With DFT-HSE06, we obtain for the (110) tetragonal Rh₅NiAl₄ surface [P4/mmm, No. 123] (slab thickness = 4.2 Å) (remark: doubtful: it includes the strain energy of another functional's geometry) a specific surface energy of 2.16 J m-2.
Calculations on B2 CoAl [Pm-3m] with DFT-PBEsol yield an electronic DOS in a window of about ±0.4 eV centered on the Fermi energy of 0.503 states/eV per atom.
With DFT-r2SCAN, we obtain for orthorhombic KH₂MnPO₅ [Pmn2₁, No. 31] (remark: not the ground state; doubtful) a harmonic average of the effective mass of holes over crystal directions of 2.354 mₑ.
With mBEEF, we obtain for a neutral vacancy on the Au sublattice (V_Au) (site 3 of 3) in tetragonal La₂Au₄InGa₃ [P-4m2, No. 115] (supercell size: 30 atoms) an electronic DOS in a window of about ±0.4 eV centered on the Fermi energy of 0.532 states/eV per atom.
With optB88-vdW, we obtain for the (010) surface of Sc2Zr2O7 [C2/m] (8.9 Å film) an electron affinity χ of 3.08 eV.
Calculations on a neutral Bi antisite on the Ga site (Bi_Ga) in rhombohedral BiGaSnTe [R3m, No. 160] (28-atom cell, μi = μi(pure element)) with r²SCAN+D3(BJ) yield an E_f of 0.88 eV.
Calculations on the (010) surface of Ag2MnCr2S6 [C2/m] (5.1 Å film) with r²SCAN+rVV10 (remark: doubtful: the run may have ended in a false, metastable or unconverged electronic or spin state) yield an electron affinity χ of 5.05 eV.
With DFT-HSE06, we obtain for the (110) tetragonal RuPtNi₂Al₄ surface [P4mm, No. 99] (slab thickness = 8.5 Å) (remark: doubtful: it includes the strain energy of another functional's geometry) a specific surface energy of 1.73 J m-2.
Calculations on Sr3GaO [Pm-3m] with TM yield an electronic DOS in a window of about ±0.4 eV centered on the Fermi energy of 0.679 states/eV per atom.
With N12, we obtain for the (001) tetragonal HfFeGe surface [P4/nmm, No. 129] (slab thickness = 18.7 Å) a work function Φ of 3.12 eV.
Calculations on Yb6O6SeS2 [P-31m] with DFT-PBEsol yield an atomic volume of 15.3 Å³/atom.
Calculations on orthorhombic Cu₄Sn₃Bi [Pmm2, No. 25] with vdW-DF-cx yield an atomic volume of 19.6 Å³/atom.
With EAM (force field), we obtain for rhombohedral Co₄Pd₂Ni [R3m, No. 160] an atomic volume of 12.4 Å³/atom.
With r²SCAN+SOC, we obtain for the (110) tetragonal Ag₄Cu surface [I4/m, No. 87] (slab thickness = 13.4 Å) (remark: doubtful: it includes the strain energy of another functional's geometry) a specific surface energy of 1.14 J m-2.
With DFT-r2SCAN, we obtain for the (10-10) hexagonal GaAl₂As₃ surface [P6₃mc, No. 186] (slab thickness = 3.5 Å) an ionization potential (IP) of 5.78 eV.
With AM05, we obtain for Au substituting for Pd (next to 1 In, 6 Pd and 7 Ti) in Ti2Pd3In [P-3m1] (1 in 18) (remark: doubtful: it includes the strain energy of another functional's geometry) a substitution energy E_sub of 0.34 eV.
With r²SCAN+D3(BJ)-ATM, we obtain for the (110) surface of Nb5IrRh4 [P4/mmm] (4.0 Å film) (remark: doubtful: it includes the strain energy of another functional's geometry) a specific surface energy of 2.81 J m-2.
Calculations on the (010) surface of TaO2 [P21/c] (4.8 Å film) with DFT-r2SCAN yield a specific surface energy of 1.44 J m-2.
Calculations on the (11-20) rhombohedral Mg₂Zn₃S₃Te₂ surface [R3m, No. 160] (slab thickness = 6.1 Å) with MS1 yield an ionization potential (IP) of 5.70 eV.
Calculations on trigonal ZrCo₂P₂ [P-3m1, No. 164] with DFT-r2SCAN yield a ΔEf of -0.93 eV per atom.
With DFT-PBEsol, we obtain for a neutral Fe antisite on the Gd site (Fe_Gd) in cubic GdFe₂ [Fd-3m, No. 227] (supercell size: 24 atoms) a mean radial displacement of the defect's first coordination shell (positive outward) of -0.066 Å and a greatest distance moved by any host atom of 0.075 Å.
Calculations on TaPt3Se8 [P-3m1] with r²SCAN+D3(BJ) yield a lattice constant a of 3.663 Å and a unit-cell parameter c of 22.61 Å.
With DFT-HSE06, we obtain for a neutral native Se interstitial (Seᵢ) in hexagonal Y₃CuSiSe₇ [P6₃, No. 173] (supercell size: 24 atoms) a calculated maximum gap around the Fermi energy of 2.125 eV and a calculated HOMO-LUMO gap of 2.125 eV.
With PET-OMat-S (machine-learned potential), we obtain for a neutral Zr antisite on the Ti site (Zr_Ti) in tetragonal MgZr₂Ti [P4/mmm, No. 123] (36-atom cell, μi = μi(pure element)) an E_f of 0.19 eV.
Calculations on a Mo substitutional on Ta (Mo_Ta) in cubic Tl₃TaS₄ [I-43m, No. 217] (1-in-4 replacement) with PBEsol+SOC yield a net magnetic moment of the simulation cell (spin only) of 0.962 Bohr magnetons, a max. atomic spin moment ms of 0.570 Bohr magnetons and a maximum absolute site-resolved orbital moment m_orb of 0.019 Bohr magnetons.
Calculations on the (110) orthorhombic Mn₃Pt₂Ni₅ surface [Pmmm, No. 47] (slab thickness = 8.4 Å) with DFT-r2SCAN yield a calculated VBM–CBM gap of 0.00 eV.
Calculations on a Ge substitutional on Ga (Ge_Ga) in orthorhombic Ti₄GaN₂ [Cmcm, No. 63] (1-in-6 replacement) with DFT-r2SCAN yield a substitution energy E_sub of -0.31 eV.
Calculations on Cl substituting for S (next to 1 Ag and 3 Ni) in Ni6AgS8 [R-3] (1 in 16) with DFT-HSE06 yield an electronic DOS in a window of about ±0.4 eV centered on the Fermi energy of 0.346 states/eV per atom.
Calculations on monoclinic NaVO₂F₂ [P2₁, No. 4] with DFT-HSE06 yield a calculated maximum gap around the Fermi energy of 3.866 eV and a calculated HOMO-LUMO gap of 3.866 eV.
Calculations on tetragonal La₂Pt₄ZnGa₃ [P-4m2, No. 115] with DFT-HSE06 yield an electronic DOS in a window of about ±0.4 eV centered on the Fermi energy of 0.551 states/eV per atom.
Calculations on a sheet of YFBr2 [P63/mmc] (1 layer) with N12 yield a calculated Eg (direct) of 3.908 eV.
With PET-OMat-S (machine-learned potential), we obtain for a neutral vacancy on the Ir sublattice (V_Ir) (site 2 of 3) in orthorhombic La₄Ir₃Cu [Pmm2, No. 25] (32-atom cell, μi = μi(pure element)) an E_f of 0.97 eV.